orthorhombic YSc2Ni (Immm)
functional: DFT-r2SCAN
Y 4d PDOS per atom integrated over occupied states: 2.2
mean energy of the filled yttrium 4d states measured from the Fermi level: -1.56 eV
Sc 3d PDOS per atom integrated over occupied states: 1.9
mean energy of the filled scandium 3d states measured from the Fermi level: -1.19 eV
Ni 3d PDOS per atom integrated over occupied states: 8.9
mean energy of the filled nickel 3d states measured from the Fermi level: -2.11 eV